AlBaGa2Zn (I-4m2) was studied in PET-MAD-S 1.6 (machine-learned potential), where its wavenumber of the lowest-lying optical phonon at the Brillouin zone centre (negative if imaginary) equals 63.17 cm⁻¹.